DFT results

According to rev-vdW-DF2, AbbA AbbA-stacked parallel bilayer GaSe (under a normal load of 1 GPa, stacking sequence read from the bottom, uppercase = anion) (remark: not checked against measurements; sensitive to the choice of valence shells) has a relative energy (enthalpy) with respect to AbbA BccB stacking of 117.31 meV per unit cell and an interlayer gap Δz between the interfacial atomic planes of 3.665 Å.